CuZr5ScTe2 (space group No. 38) was studied in r2SCAN+rVV10, where its magnetic moment per atom equals 0.0 μB per atom.
HgAs4 (space group P41212) was studied in r2SCAN meta-GGA, where its calculated density equals 6.62 g/cm3 and its crystal binding energy relative to isolated atoms equals 2.34 eV atom⁻¹.